formula & space group & theory & remark & harmonic average of the effective mass of holes over crystal directions [m₀] \\
\hline
YAlGeO$_{5}$ & Pbam & DFT (r2SCAN) & doubtful & 1.777 \\
CsAlS2 & C2/c & DFT (LDA) & - & 1.670 \\